Computed values

Calculations on electrons in AuScSnTe3 (space group P21/m) with r²SCAN+SOC (remark: The undoped crystal's own electrons and holes change the coefficient by 10 μV/K or more up to 10¹⁸ per cm³ at 300 K, up to 10¹⁹ at 600 K and up to 10²⁰ at 900 K, and the second set's often at heavier doping and lower temperature too. Those values, of which some even have their sign reversed, hang on the gap, and on giving electrons and holes the same relaxation time. r2SCAN usually makes a gap too narrow. HSE06 gives these bands a gap of 0.54 eV) yield a (PF/τ)_max (300 K, abs(S) ≥ 100 μV/K) of 9.8 ×10¹⁰ W/(m K² s).
Calculations on AmOI (space group P4/nmm, #129) with r²SCAN+rVV10 yield an average phonon frequency of 178 1/cm, a Debye temp. (from avg. phonon frequency) of 341 K, a width of the largest phonon bandgap of 114 1/cm, a zero-point energy of 33.0 meV per atom and a specific heat cv at 298 K of 0.178 J/g·K.